DFT results

According to DFT (r2SCAN), an O atom (bonded to 3 In and 1 Zn; 2.82 Å from the defect) at an O vacancy holding two H (charge +2; as one H on metal and a hydroxyl; the missing O was bonded to 3 In and 1 Zn; nearest metals Zn at 1.9 Å, In at 2.1 Å, In at 2.2 Å, Ga at 3.7 Å and In at 3.8 Å) in amorphous phase of In-Ga-Zn-O with 2:1:2 cation stoichiometry (remark: not checked against measurements; a learned potential made the glass; without the cell's charged background, about 0.2 eV higher per unit of positive charge; with the core hole its sign may differ) has an initial-state contribution to the O 1s binding energy shift from the average over O atoms in the defect-free film of 0.15 eV and an initial-state chemical shift of the O 1s XPS binding energy from the same atom's defect-free value of 0.50 eV. At the DFT (r2SCAN) level, an O atom (bonded to 2 In and 1 Ga; 2.78 Å from the defect) at interstitial H (charge -1; as H on metal; nearest metals Ga at 1.5 Å, In at 2.7 Å, Ga at 2.8 Å, Ga at 3.5 Å and Ga at 3.6 Å) in amorphous ternary oxide containing indium and gallium in a mole ratio of 1 to 2 (remark: not checked against measurements; a learned potential made the glass; usually not the lowest form at this charge; includes a lasting rearrangement of the glass; without the cell's charged background, about 0.2 eV higher per unit of positive charge; with the core hole its sign may differ) shows an initial-state contribution to the O 1s binding energy shift from the average over O atoms in the defect-free film of -0.29 eV and an initial-state chemical shift of the O 1s XPS binding energy from the same atom's defect-free value of 0.19 eV.